Computed values

AlB₂N₃ (P6₃/m) was studied in GW (G0W0@r2SCAN), where its computed E_g^dir equals 4.625 eV. V₂CrTi (P4/mmm) was studied in PET-OMat-S (machine-learned potential), where its average volume per atom equals 13.7 Å3/atom.